DFT results

| formula | system | theory | average Mg–O bond distance for coordinated carboxy groups [Å] | average Mg–O(hydroxide) bond length [Å] | average Mg–O distance to the coordinated water molecules [Å] | number of hydrogen bonds donated to outer-sphere water molecules | n_HB accepted from outer-shell waters |
|---|---|---|---|---|---|---|---|
| [Mg(C2O4)(OH)(H2O)3]⁻ anion in water | octahedral, singlet, ligand bound by 2 carboxyl O; ligand, in any protonation state: oxalate | B3LYP-D4/C-PCM with 12 explicit outer waters | 2.097 | 2.023 | 2.137 | 6 | 8 |